Calculated properties

ordered NaSe0.5S0.5 (space group P63mc) / SOGGA11-X / atomic volume: 24 Å^3/atom
Pb6SSe5 (space group C2/m) / HISS / atomic volume: 29 Å^3/atom